Calculated properties

When a vacancy on the Si sublattice (V_Si) in beta-Si3N4 in P63/m (overall spin moment 2 μB when the defect charge is 0, 1 μB when it is -1) is calculated with DD-r2SCAN + one-dimensional multiphonon theory with HSE06 coupling (remark: from an extrapolated curve; near or past the s-wave limit, so it only shows fast capture; such values missed their lab check badly, and real capture can be far faster), the direct NMP hole capture cross section, 300 K, charge state -1 is 9.2e-15 cm².
When a Zn atom (bonded to 4 O; 2.96 Å from the defect) at interstitial H (charge -1; as a hydroxyl; nearest metals Zn at 2.5 Å, Zn at 2.6 Å, Zn at 2.7 Å, Zn at 3.0 Å and Zn at 3.0 Å) in amorphous gallium zinc oxide with an atomic Ga:Zn ratio of 1:5 is calculated with DFT-r2SCAN (remark: such values missed their lab check; a learned potential made the glass; it may ionize in a larger cell; metals trap two of the electrons, and in HSE06 such forms are almost never as stable as charge +1), the QCC C_Q for Zn-67 is 27.6 MHz and the ηQ is 0.35.
We ran DFT-r2SCAN on an oxygen–lanthanum divacancy (V_O–V_La) in hexagonal La2O3 (charge -1, on the O site with 4 La at 2.37 to 2.45 Å, atom: O with 3 La at 2.28 to 2.33 Å, 2.5 Å from the defect) and found that its ground-state Bader charge of O is -1.33 e and its Δq_Bader(O) relative to the pristine bulk is 0.03 e.
When the initial uptake of tricarbonyl(trimethylenemethane)ruthenium after the inhibitor 2,2,6,6-tetramethyl-3,5-heptanedione (enol) (100 Pa; a full layer wherever it stays) on clean Ru(0001) compared with amorphous SiO2 with an OH density of 4.1 nm⁻² (P_prec = 10 Pa) is calculated with transition-state theory on r2SCAN+rVV10 (no better than guessing on published processes) (remark: this method missed its lab check on sticking probabilities; first steps on ideal surfaces, not a film's selectivity; one patch of a glass that a learned potential made; the reference surface relaxed to a lower form; the slab has a lower form; this approach missed its lab check on selectivity; uptake on Ru(0001) is rough; uptake on SiO2 is rough), the log10 of the relative uptake rate on Ru(0001) versus SiO2 at 150 °C is -16.7.
We ran DFT-r2SCAN on interstitial N next to a substitutional Sb impurity (N_i–Sb_Si) in Si-I (overall spin moment 1 μB when the defect charge is +1, 0 μB when it is 0) (remark: such energies were too low in their lab check) and found that its vertical PL energy, conduction band electron captured by the defect at q = +1 is 0.18 eV and its E_opt (vertical), hole photoionization to the valence band from charge +1 is 0.59 eV.
When interstitial Na (Na_i) in HfZrO4 in P21 (ordered alloy) is calculated with DFT-HSE06 (remark: the carriers may be the host's own; a lower state may be missing; this method missed its lab check on levels), the zero-phonon line (ZPL) for hole capture at q = 0 is 5.04 eV, the relaxation energy for hole capture in charge state 0 is 1.40 eV, the vertical emission energy for radiative hole capture by the 0 state is 3.64 eV and the emission FWHM at 300 K for hole capture in charge state 0 is 0.73 eV.
We ran ωB97M-V/C-PCM//B3LYP-D4 with no outer waters and a literature proton hydration energy on the acid dissociation [Cu(C2HO4)(H2O)5]⁺(aq) ⇌ [Cu(C2O4)(H2O)4](aq) + H2O + H⁺(aq) (ligand, in any protonation state: oxalate) (remark: the same calculation in ωB97M-V/SMD missed its lab check) and found that its pKa (25 °C) is -5.2.
We ran transition-state theory on rev-vdW-DF2//r2SCAN+rVV10 on the reaction [C5H7O2]* + Ru(EtCp)2 → EtCp* + [C5H7O2]Ru(EtCp)* (Ru(EtCp)2 = bis(ethylcyclopentadienyl)ruthenium) at a full inhibitor layer of acetylacetone (enol) (bound by Hacac → C5H7O2* + ½ H2; 3.3 per nm²), less one molecule per cell, on clean (110) surface of molybdenum (lateral cell area 1.54 nm², under 10 Pa of gas) (remark: not checked against measurements; from a constrained structure, not a true saddle; the reference layer relaxed to a lower form; with estimated vibrations) and found that its base-10 logarithm of the unimolecular rate constant from the adsorbed state in s⁻¹ at 250 °C is -33.1.